Computed values

According to DFT (r2SCAN), orthorhombic SnAg₃Ca₂ [Fmmm, #69] has a dip position in the reflection spectrum of 540 nm and a reflectance R(λ_dip) of 57 %.
At the r²SCAN+rVV10 level, monoclinic NbSe₂S [P2₁/m, #11] shows a dip position in the reflection spectrum of 470 nm and a reflectance R(λ_dip) of 31 %.
At the DFT (r2SCAN) level, DyGa2 [P6/mmm] shows a dip position in the reflection spectrum of 440 nm and a reflectance R(λ_dip) of 43 %.
At the DFT (r2SCAN) level, tetragonal AlPt₄Sc₅ [P4/mmm, #123] shows a dip position in the reflection spectrum of 440 nm and a reflectance R(λ_dip) of 27 %.
According to DFT (r2SCAN), Zr2IrPt5 [Pbam] has a dip position in the reflection spectrum of 580 nm and a reflectance R(λ_dip) of 52 %.
At the DFT (r2SCAN) level, cubic AlZr₃ [Pm-3m, #221] shows a dip position in the reflection spectrum of 620 nm and a reflectance R(λ_dip) of 52 %.
According to DFT (r2SCAN), cubic NpB₆ [Pm-3m, #221] has a dip position in the reflection spectrum of 410 nm and a reflectance R(λ_dip) of 29 %.
At the DFT (r2SCAN) level, YAu2Zn6 [P4/mmm] shows a dip position in the reflection spectrum of 450 nm and a reflectance R(λ_dip) of 61 %.
According to DFT (r2SCAN), tetragonal Al₄GaIr₃La₂ [P-4m2, #115] has a dip position in the reflection spectrum of 570 nm and a reflectance R(λ_dip) of 50 %.
At the DFT (r2SCAN) level, tetragonal Ni₂YbGe₂ [I4/mmm, #139] shows a dip position in the reflection spectrum of 490 nm and a reflectance R(λ_dip) of 35 %.
According to DFT (r2SCAN), HfTi5N6 [C2/m] has a dip position in the reflection spectrum of 420 nm and a reflectance R(λ_dip) of 9 %.
According to DFT (r2SCAN), orthorhombic ZnRh₂Zr₂ [Immm, #71] has a dip position in the reflection spectrum of 540 nm and a reflectance R(λ_dip) of 46 %.